orthorhombic Zn2MgS3(010) surface [Imm2], thickness t = 5.8 Å by OFR2 (remark: doubtful: the result may owe much to the strain of another method's geometry) → electron affinity (EA) 3.5 eV
orthorhombic Zn2MgS2Se(100) surface [Imm2], thickness t = 7.8 Å by BEEF-vdW → electron affinity (EA) 3.8 eV
AgHg2AlS4 [I-42m], (100) surface, 5.8 Å film by DFT (LDA) → electron affinity (EA) 4.4 eV
GeO, sheet by DFT-PBEsol → electron affinity (EA) 3.0 eV
tetragonal Cs2UO4 (cesium uranate) [I4/mmm], (100) slab, thickness t = 10.9 Å by TASK → electron affinity (EA) 1.6 eV
Mg3SSe2 [Immm], (100) surface, 3.8 Å film by DFT-r2SCAN → electron affinity (EA) 3.1 eV
trigonal BeBaPH(11-20) surface [P3m1], thickness t = 17.9 Å by PBEsol+D3(BJ) → electron affinity (EA) 2.4 eV
MgAs2O6 [P-31m], (11-20) surface, 7.2 Å film by DFT (LDA) → electron affinity (EA) 5.9 eV